First-principles data

Crystal & Case & Functional & Remark & Result \\
\hline
amorphous oxide with a metal composition of In:Ga:Zn = 2:1:1 & In atom (neighbours O at 2.11, 2.13, 2.15, 2.21 and 2.30 Å; nearest metal Ga at 3.04 Å; 2.28 Å from the defect) at an O vacancy (charge +1; the missing O was bonded to 2 In and 2 Zn; nearest metals In at 2.1 Å, Zn at 2.2 Å, In at 2.3 Å, Zn at 2.5 Å and Zn at 3.5 Å) & LAK on r2SCAN geometries & not checked against measurements; a learned potential made the glass; it may ionize in a larger cell; the isotropic part lacks core polarization; this form is never the stable one in HSE06 & isotropic ¹¹⁵In hyperfine coupling 693 MHz; principal ¹¹⁵In hyperfine value (smallest in size) 670 MHz; principal ¹¹⁵In hyperfine value (middle in size) 670 MHz; principal ¹¹⁵In hyperfine value (largest in size) 740 MHz \\
gas-phase reaction Ti(NMe2)3(StBu) → Ti(NMe2)3 + StBu & - & CCSD(T)//PBE0-D3(BJ) & not checked against measurements & bond dissociation enthalpy at 298 K 350.6 kJ/mol \\